intermetallic Sr2Rh2Ga (#71) | r2SCAN | mean Bader basin volume (Sr) 19.6 Å³ | mean Bader basin volume (Rh) 27.5 Å³ | mean Bader basin volume (Ga) 20.3 Å³
C6H8N4O4 (Cc) | r2SCAN+rVV10 | electrons per atom (filled shells, C 2p) 2.5 | band centre from the valence band top (filled shells, C 2p) -5.36 eV | electrons per atom (filled shells, H 1s) 0.6 | band centre from the valence band top (filled shells, H 1s) -6.78 eV | electrons per atom (filled shells, O 2p) 4.5 | band centre from the valence band top (filled shells, O 2p) -2.99 eV